formula  case  theory  mean distance from P to 3 O neighbours (for the defect's P) [Å]
hafnon (hafnium silicate)  lanthanum dopant on a hafnium site complexed with a phosphorus dopant on a silicon site, C1-symmetric defect with net charge -2  RPBE at r2SCAN's lattice  1.579